With r²SCAN, we obtain for ordered RhIn0.75Ga0.25 [P4/mmm] a colour CIELAB (L*) of 75, a colour CIELAB (a*) of 0.00, a colour CIELAB (b*) of 2 and a colour CIELAB (C*) of 2.